DFT-r2SCAN run on In7Pt2Zr (I4/mmm) finished: nearest neighbours (Pt–In) = 2.72 Å, nearest neighbours (In–In) = 3.14 Å, nearest neighbours (Zr–In) = 3.16 Å